Computed values

formula; space group; system; functional; remark; formation enthalpy [eV]
TlHgInCl6; P312; neutral Li interstitial, 27-atom cell, from the pure elements; AM05; doubtful: it includes the strain energy of another functional's geometry; -1.3
Sn4S6SeTe; Cm; neutral antisite selenium on the sulfur sublattice (site 1 of 4), 24 atoms per supercell, pure elements as reference; LDA; doubtful: it includes the strain energy of another functional's geometry; 0.2
Sc4Pt3Ag; R-3m; neutral H interstitial, 32-atom cell, from the pure elements; PET-OMat-S (machine-learned potential); -; 0.0
Ge7Si; Pm; neutral antisite silicon on the germanium sublattice (site 6 of 7), 32-site supercell, μ_Si at the Si-rich limit; r2SCAN; -; 0.0
AgCuAl6; Fm-3m; neutral Al-on-Cu antisite, 32-atom cell, from the pure elements; HSE06; doubtful: it includes the strain energy of another functional's geometry; 0.1
Tl2MnSnTe4; I-42m; neutral Mn vacancy, 32-atom cell, from the pure elements; SevenNet-l3i5 (machine-learned potential); not the ground state; 0.5
AgNiTe2; R-3m; neutral nickel self-interstitial, 28 atoms per supercell, pure elements as reference; LDA; doubtful: it includes the strain energy of another functional's geometry; -0.5
K2CuP; Cmcm; neutral antisite phosphorus on the copper sublattice, 32 atoms per supercell, pure elements as reference; vdW-DF3-opt1; -; 0.5
RhPt5In2; Pbam; neutral antisite platinum on the rhodium sublattice, 32 atoms per supercell, pure elements as reference; PBEsol; -; -0.3
Mg3WRh4; I4/mmm; neutral W-on-Rh antisite, 32-atom cell, from the pure elements; r2SCAN+SOC; doubtful: it includes the strain energy of another functional's geometry; 3.0
Ag5Se; P-62m; neutral silver vacancy (next to 9 Ag and 3 Se), 36-site supercell, μ_Ag at the Ag-rich limit; HSE06; doubtful: it includes the strain energy of another functional's geometry; 0.1
InGaSb2; C222; neutral gallium vacancy (site 2 of 2), 36 atoms per supercell, pure elements as reference; MS-PBEl; doubtful: it includes the strain energy of another functional's geometry; 0.6
khatyrkite (Al2Cu); -; neutral aluminum vacancy, 24-site supercell, μ_Al at the Al-rich limit; r2SCAN; -; 1.3
Y4CSn2; I4/mmm; neutral tin vacancy, 35 atoms per supercell, pure elements as reference; OFR2; doubtful: it includes the strain energy of another functional's geometry; 3.7
TiMoAl6; P4/mmm; neutral nitrogen interstitial, 32 atoms per supercell, pure elements as reference; HSE06; doubtful: it includes the strain energy of another functional's geometry; 0.0
RuRhPt2Al4; P4mm; neutral aluminum vacancy (next to 6 Al, 4 Pt and 4 Ru), 32 atoms per supercell, pure elements as reference; HSE06; doubtful: it includes the strain energy of another functional's geometry; 3.6